First-principles data

Crystal & Symmetry & Case & Method & Voronoi atomic spin population ρ [electrons] & s-orbital spin population in the atom's PAW sphere [electrons] & p-orbital spin population in the atom's PAW sphere [electrons] & d contribution to the site's PAW-sphere spin magnetisation [electrons] \\
\hline
diamond cubic Si & Fd-3m & N on Si's site, charge 0, spin 1/2, about C3v symmetry, nucleus: Si with 3 Si at 2.32 Å, with the most spin & HSE06 & 0.552 & 0.029 & 0.190 & -0.002 \\